1. bare Ir(111), C atom (bonded to 3 H and N; one of 2 alike) of intact adsorbed HNMe2, coverage 0.98 per nm²: r²SCAN on r²SCAN+rVV10 geometries initial-state Bader charge of C (no core hole) 0.30 e, atoms-in-molecules (AIM) charge on C with the core vacancy present and its charge counted -0.81 e, Bader electrons gained by the adsorbate upon core-hole creation (overestimates the charge transfer) 0.39
2. gaseous TiH(NEt2)3: PBE0-D3(BJ) dipole moment 2.05 D, orbital energy of the HOMO -6.22 eV, calculated HOMO/LUMO gap, ΔEH-L 5.79 eV, ZPVE 1108.0 kJ/mol, S° at T = 298 K 666 J/(mol K), harmonic ν̃ of the most intense IR band 1621 1/cm